First-principles data

1. InSbSe (Pbam, no. 55), temperature: 300, doping: 20: a constant relaxation time in r2SCAN with spin-orbit coupling n-type Seebeck coefficient S (CRTA, n = 10²⁰ cm⁻³, T = 300 K) -44 μV/K, thermopower at 300 K for hole doping of 10²⁰ cm⁻³ within the constant scattering time approximation 126 μV/K
2. Sn4CaTe5 (I4/mmm, no. 139), temperature: 300, doping: 20: a constant relaxation time in r2SCAN with spin-orbit coupling n-type Seebeck coefficient S (CRTA, n = 10²⁰ cm⁻³, T = 300 K) -78 μV/K, thermopower at 300 K for hole doping of 10²⁰ cm⁻³ within the constant scattering time approximation 72 μV/K
3. ScAsTe (Pnma, no. 62), temperature: 300, doping: 20: a constant relaxation time in r2SCAN with spin-orbit coupling n-type Seebeck coefficient S (CRTA, n = 10²⁰ cm⁻³, T = 300 K) -121 μV/K, thermopower at 300 K for hole doping of 10²⁰ cm⁻³ within the constant scattering time approximation 123 μV/K
4. SnInCuSe4 (I-4, no. 82), temperature: 300, doping: 20: a constant relaxation time in r2SCAN with spin-orbit coupling n-type Seebeck coefficient S (CRTA, n = 10²⁰ cm⁻³, T = 300 K) -27 μV/K, thermopower at 300 K for hole doping of 10²⁰ cm⁻³ within the constant scattering time approximation 218 μV/K